According to r²SCAN+rVV10, the (010) surface plane of Ba$_{5}$Bi$_{2}$O$_{2}$ (C2/m, no. 12) has a surface energy of 0.57 J/m². At the r²SCAN+rVV10 level, the (001) surface plane of Tl$_{2}$ThTe$_{3}$ (C2/m, no. 12) (remark: may be polar) shows a surface energy of 0.62 J/m². According to r²SCAN, the (20-1) surface of Mg2NiH4 (C2/c) (no spin) has a surface energy of 0.78 J/m². According to r²SCAN, the (0001) surface plane of WRu$_{5}$Si$_{4}$ (R-3m, no. 166) has a surface energy of 1.46 J/m². According to r²SCAN, the (011) surface plane of AlPSe$_{2}$S$_{2}$ (P222, no. 16) (remark: perhaps lowered by a distortion) has a surface energy of 0.24 J/m². At the r²SCAN level, the (100) surface plane of chalcopyrite CdSnSb$_{2}$ shows a surface energy of 0.48 J/m². At the r²SCAN level, the (100) surface plane of TiO(SO$_{4}$) (Pnma, no. 62) shows a surface energy of 0.48 J/m². According to r²SCAN, the (211) surface plane of Nb$_{4}$FeP (P4/mcc, no. 124) has a surface energy of 2.27 J/m². At the r²SCAN level, the (100) surface plane of CaB$_{2}$C$_{4}$ (Amm2, no. 38) shows a surface energy of 1.29 J/m². According to r²SCAN, the (010) surface of Ba10Gd4YCu15O35 (Pmmm) has a surface energy of 0.79 J/m². According to r²SCAN, the (110) surface plane of Sr$_{3}$Ni$_{4}$Zn$_{4}$ (I-43m, no. 217) (no spin) has a surface energy of 0.86 J/m². According to r²SCAN, the (31-2) surface plane of Pd$_{2}$Au$_{5}$ (C2/c, no. 15) (remark: perhaps lowered by a distortion) has a surface energy of 1.01 J/m².